First-principles data

HSE06 on r2SCAN geometries predicts that an O atom (bonded to 2 In, 1 Ga and 1 Zn; 3.01 Å from the defect) at an O vacancy (charge 0; the missing O was bonded to 2 In and 1 Ga; nearest metals Ga at 1.6 Å, In at 1.8 Å, In at 2.4 Å, Ga at 3.3 Å and Zn at 3.4 Å) in InGaZnO4 quenched into the amorphous state at 3 K ps⁻¹ (remark: such values missed their lab check; a learned potential made the glass) has a quadrupole coupling C_Q of ¹⁷O of -2.93 MHz.